First-principles data

[ωB97X-D3(BJ)] product complex of the gas-phase ligand exchange SiH3N(CH3)2 + Al(CH3)3 → SiH2(CH3)(N(CH3)2) + AlH(CH3)2, singlet state: Al-H distance (bond that the reaction forms) = 1.62 Å, Al-H Mayer bond order (bond that the reaction forms) = 0.92
[ωB97X-D3(BJ)] the transition state of the gas-phase ligand exchange GeH4 + Al(CH3)3 → GeH3CH3 + AlH(CH3)2, singlet path: Al-H distance (forming bond) = 1.67 Å, Al-H Mayer bond order (forming bond) = 0.48
[ωB97X-D3(BJ)] the transition state of the gas-phase ligand exchange AlH(CH3)2 + SiH2Cl2 → Al(CH3)2Cl + SiH3Cl, singlet path: Al-H distance (breaking bond) = 1.72 Å, Al-H Mayer bond order (breaking bond) = 0.37, Si-Cl distance (breaking bond) = 2.38 Å, Si-Cl Mayer bond order (breaking bond) = 0.59, Al-Cl distance (forming bond) = 2.25 Å, Al-Cl Mayer bond order (forming bond) = 0.68
[PBE0-D3(BJ)] gaseous AlH2(iPr): Al-H distance (centre to ligand) = 1.591 Å, Al-C distance (centre to ligand) = 1.967 Å, intrinsic atomic orbital charge on the central Al = 0.82 e, Bader charge on the central Al = 2.23 e
[ωB97X-D3(BJ)] gaseous AlH3(NMe3), name: trihydrido(trimethylamine)aluminium: Al-H distance (center to ligand) = 1.606 Å, Al-N distance = 2.044 Å, H-Al-H angle = 117 degrees, H-Al-N angle = 100 degrees
[ωB97X-D3(BJ)] reactant complex (RC) for the ligand-exchange reaction SiH2I2 + Al(C2H5)3 → SiHI2CH2CH3 + AlH(C2H5)2 in the gas phase, singlet state: Al-H distance (bond that the reaction forms) = 3.29 Å, Al-H Mayer bond order (bond that the reaction forms) = 0.00
[PBE0-D3(BJ)] gaseous AlH2(NiPr2): Al-H distance (centre to ligand) = 1.583 Å, Al-N distance (centre to ligand) = 1.776 Å, intrinsic atomic orbital charge on the central Al = 0.77 e, Bader charge on the central Al = 2.27 e
[PBE0-D3(BJ)] gaseous AlHCl2: Al-H distance (centre to ligand) = 1.561 Å, Al-Cl distance (centre to ligand) = 2.081 Å, intrinsic atomic orbital charge on the central Al = 0.96 e, Bader charge on the central Al = 2.33 e